Formula  Case  Method  Remark  ²H nuclear quadrupole coupling constant C_Q (mean absolute value, 16 sites) [MHz]  Lower end of the range of ²H C_Q magnitudes at 16 sites [MHz]  Upper end of the range of ²H C_Q magnitudes at 16 sites [MHz]  Variability (1 SD) in the magnitude of the ²H QCC (C_Q) across 16 sites [MHz]  ²H NQCC magnitude abs(C_Q), averaged over the 6 sites where it is bonded to 2 In [MHz]  ²H NQCC magnitude abs(C_Q), averaged over the 3 sites where it is bonded to 3 In [MHz]
amorphous In-Zn oxide (In:Zn = 5:1)  H on metal at an O vacancy holding two H (charge 0)  HSE06 on r2SCAN geometries  such values missed their lab check, which had only other elements; a learned potential made the glass; some sites aren't minima in HSE06; some sites include a lasting rearrangement of the glass  0.052  0.026  0.076  0.015  0.066  0.042